Simulation summary

formula; case; theory; remark; result
graphite(0001); one impact of a neutral 48 eV Ar atom, incident along the normal, on a line that passes 0.70 Å from C at the top and 0.72 Å from C at the top, slab at 0 K; RPBE molecular dynamics; "not checked against measurements; the slab relaxed to another structure in this functional; one trajectory, not a mean"; "largest depth attained by Ar along the inward normal from the uppermost host atom (negative above it) 0.78 Å; greatest recoil energy of any of the slab's atoms 9.15 eV"
bare Mo(110); "reaction GaCl3 → GaCl2* + Cl* at a full inhibitor layer of butanethiol (bound by BuSH → C4H9S* + ½ H2; 5.9 per nm²), less one molecule per cell,, 1.54 nm² cell, gas at 10 Pa"; transition-state theory on optB88-vdW//r2SCAN+rVV10; "not checked against measurements; from a constrained structure, not a true saddle; other bonds change too; the inhibitors move aside, over an unknown barrier; the top may be a constrained point on the way into the layer; with estimated vibrations"; log10 of the backward rate constant (s⁻¹) at 250 °C -5.5
unsupported (110) nanosheet comprising 6 cationic layers of t-HfO2 (P42/nmc); indexing cell 3.6 Å × 3.6 Å × 5.2 Å, HCl uptake of 2 per 26 Å² per side; r2SCAN on r2SCAN+rVV10 geometries; not checked against measurements; bulk energy difference ΔE, parent phase minus monoclinic (P21/c) phase 147.5 meV per cation
the reaction SiH3N(C(CH3)(NCH(CH3)2))(CH(CH3)2)* → SiH2N(C(CH3)(NCH(CH3)2))(CH(CH3)2)* + H* on Si-terminated NiSi2(111); -; RPBE//rev-vdW-DF2; -; TS energy vs. gas-phase reactant 2.19 eV